According to r2SCAN meta-GGA, the (110) face of ZrAg2F6 in P4_2/mnm (F-terminated, with 2 F beneath, from the bulk band edges) has an electron affinity (EA) of 4.31 eV.